Task: estimate the r²SCAN result for the (10-10) surface of MgBe2(CN2)3 (P-3c1).
Answer: ionisation energy 6.98 eV

Q: What does r²SCAN give for the Th2HfO6(311) surface (Pbcn)?
A: The ionisation energy is 6.26 eV.

Task: estimate the r²SCAN result for the cotunnite-type ZrO2(001) surface (Pnma).
Answer: ionisation energy 7.32 eV

Q: What does r2SCAN+U give for the hexagonal tungsten bronze FeF3(110) surface?
A: The ionisation energy is 10.17 eV.

Task: estimate the r²SCAN result for the BaI2(111) surface (Fm-3m).
Answer: ionisation energy 6.51 eV

Task: estimate the r2SCAN+rVV10 result for the Rb2HgP(0001) surface (P6_3/mmc).
Answer: ionisation energy 2.05 eV

Q: What does r2SCAN+rVV10 give for the SbTeBr(101) surface (Pnma)?
A: The ionisation energy is 5.71 eV.

Q: What does r²SCAN give for the (111) surface of CaCl2 (Fm-3m)?
A: The ionisation energy is 7.66 eV.

Q: What does r²SCAN give for the (116) surface of NaBa3Sc2InAs2O5 (I-4m2)?
A: The ionisation energy is 3.02 eV.

Q: What does r2SCAN+rVV10 give for the Sr2CdAs2(130) surface (Cmc2_1)?
A: The ionisation energy is 3.46 eV.

Task: estimate the r²SCAN result for the (100) surface of Rb2AuBi (Cmcm).
Answer: ionisation energy 1.74 eV

Q: What does r²SCAN give for the (100) surface of NaGaH4 (Cmcm)?
A: The ionisation energy is 6.96 eV.

Task: estimate the r2SCAN+rVV10 result for the (01-18) surface of CsRb2TlAt4 (R-3m).
Answer: ionisation energy 5.26 eV

Q: What does r²SCAN give for the KNdP4O12(100) surface (P2_1) (remark: 4f levels left out)?
A: The ionisation energy is 6.22 eV.

Task: estimate the r2SCAN+rVV10 result for the Y2MgSe4(10-3) surface (C2/m).
Answer: ionisation energy 6.18 eV

Q: What does r2SCAN+U+rVV10 give for the CuMnVO4(010) surface (Pnma)?
A: The ionisation energy is 5.28 eV.

Task: estimate the r2SCAN+rVV10 result for the (110) surface of LiZn2ScS4 (Pmn21).
Answer: ionisation energy 6.68 eV

Task: estimate the r²SCAN result for the MgVSiO4(110) surface (P4_122).
Answer: ionisation energy 3.99 eV

Task: estimate the r²SCAN result for the BaHg2(AsO4)2(001) surface (P-1).
Answer: ionisation energy 7.10 eV

Q: What does r²SCAN give for the (100) surface of rock-salt MnO (Fm-3m)?
A: The ionisation energy is 3.89 eV.

Q: What does r²SCAN give for the TeO3(110) surface (C2/c)?
A: The ionisation energy is 6.56 eV.

Q: What does r²SCAN give for the RaCN2(112) surface (I4/mcm)?
A: The ionisation energy is 3.61 eV.

Q: What does r²SCAN give for the Li6NI3(111) surface (Fm-3m)?
A: The ionisation energy is 5.10 eV.

Task: estimate the r2SCAN+U result for the Cd2MnO4(111) surface (Pbam).
Answer: ionisation energy 5.44 eV